According to r2SCAN + T-matrix and Boltzmann transport, Sb on As's site in zinc-blende GaAs (space group F-43m) (neutral, 1e20 defects/cm³) (remark: this method missed its lab check) has a 200 K lattice thermal conductivity of 52.0 W/mK, a 400 K lattice thermal conductivity of 26.1 W/mK and a 600 K lattice thermal conductivity of 17.0 W/mK.
According to PBEsol (partly with r2SCAN force constants) + T-matrix and Boltzmann transport, the point defect $\mathrm{C_{Be}}$ in wurtzite BeO (1E20 defects/cm3 of charge -4, C shifted off its lattice site (interstitial-like, adjacent vacancy), no phonon scattering by carriers, direction-averaged) (remark: the same calculation in r2SCAN missed its lab check on dopants that give free carriers; the defect's scattering is probably a little low) has a 200 K lattice thermal conductivity of 124 W/mK, a 400 K lattice thermal conductivity of 83.4 W/mK and a 600 K lattice thermal conductivity of 66.9 W/mK.
According to PBEsol (partly with r2SCAN force constants) + T-matrix and Boltzmann transport, the point defect $\mathrm{Li_{Al}}$ in aluminum arsenide AlAs (-2 charge state, 1 × 10²⁰ defects per cm³, excluding phonon scattering by free carriers) (remark: the same calculation in r2SCAN missed its lab check on dopants that give free carriers; the defect's scattering is probably a little low; the change in the bonds probably reaches beyond the atoms calculated) has a 200 K lattice thermal conductivity of 43.1 W/mK, a 400 K lattice thermal conductivity of 24.8 W/mK and a 600 K lattice thermal conductivity of 17.6 W/mK.
According to PBEsol (partly with r2SCAN force constants) + T-matrix and Boltzmann transport, the point defect $\mathrm{Cd_{C}}$ in 3C-SiC (space group F-43m) (charge state +1, 3 unpaired electrons, free-carrier scattering neglected, defect concentration 1 × 10²⁰ cm⁻³) (remark: the same calculation in r2SCAN missed its lab check on dopants that give free carriers; the defect's scattering is probably a little low; leaves out scattering by the defect's spin or reorientation; may not be converged in the phonon mesh; from a small supercell, whose images affect the defect strongly) has a 200 K lattice thermal conductivity of 203 W/mK, a 400 K lattice thermal conductivity of 139 W/mK and a 600 K lattice thermal conductivity of 105 W/mK.